Calculated properties

amorphous In-Zn oxide (In:Zn = 2:1), In atom (with a share of the trapped electrons; neighbours O at 2.10, 2.12 and 2.21 Å; nearest metal In at 2.85 Å; 2.49 Å from the defect) at interstitial H (charge -1; as a hydroxyl; nearest metals Zn at 2.4 Å, In at 2.5 Å, Zn at 2.6 Å, In at 2.8 Å and In at 3.1 Å); HSE06 on r²SCAN geometries (remark: such values missed their lab check, which had only other elements; a learned potential made the glass; metals trap two of the electrons, and in HSE06 such forms are almost never as stable as charge +1; includes a lasting rearrangement of the glass); ¹¹⁵In quadrupolar coupling constant C_Q -322 MHz; asymmetry ηQ of the quadrupole coupling tensor 0.15
monoclinic Ga2O3, Li atom occupying a Ga lattice site, charge 0, spin 1, on the Ga site with 4 O at a mean 1.84 Å, about C1 symmetry, nucleus: O with 2 Ga at 1.89 to 2.01 Å and 1 Li at 1.94 Å, 2.98 Å from the atom with the most spin; r²SCAN on HSE06 geometries; eQV_zz/h at the ¹⁷O nucleus -10.9 MHz; spin-up minus spin-down electron count in the atom's Voronoi cell 0.756 electrons
AlN, vanadium atom occupying an Al lattice site, charge -1, spin 3/2, about C1 symmetry, nucleus: Al with 4 N at 1.86 to 1.91 Å, 3.03 Å from the atom with the most spin; PBEsol on HSE06 geometries; spin-up minus spin-down electron count in the atom's Voronoi cell 0.010 electrons
gallium-doped wurtzite Zn0.67Mg0.33O (8.33% of the cation sites) with 4.17% compensating cation vacancies, unstressed, disorder represented by a single Zn26Mg16Ga4O48 quasirandom cell; DFT-HSE06 (remark: not checked against measurements); unit-cell parameter a 3.257 Å; cell parameter c 5.132 Å
H3PO4 attack on Si(OH)3-OH in water with cleavage of the Si-O bond, 6 additional explicit waters, etchant concentration 1 mol/L, associative mechanism, alternative to the lowest-energy path located; ωB97M-V/SMD//B3LYP-D4 (remark: this method missed its lab check); activation free energy at 25 °C (largest rise from the reactants or any earlier minimum) 67.3 kJ/mol
amorphous GeSe2 network, one N2 molecule, most stable site in a single supercell, center 3.5 Å from the nearest unperturbed host atom, shortest guest–host distance d(N–Se) = 3.53 Å; r²SCAN+rVV10 (remark: not checked against measurements; a learned potential made the glass); energy of solution from the gas phase (negative if energetically favourable) -0.23 eV; ZPE correction to the solution energy 0.02 eV
gas-phase dissociative ionization e⁻ + W(CO)4(PMe3) → W(CO)3(PMe3) + CO⁺ + 2 e⁻; PBE0-D3(BJ)//ωB97X-D3(BJ) (remark: not checked against measurements); thermodynamic energy threshold E_thr at 0 K 16.09 eV
clean m-HfO2(-111), reaction ZnEt2 → ZnEt* + Et* (dissociative adsorption), A_cell = 1.31 nm²; r²SCAN+rVV10; change in the supercell's outward dipole moment upon forming the adsorbed products from the surface before the step 0.10 e Å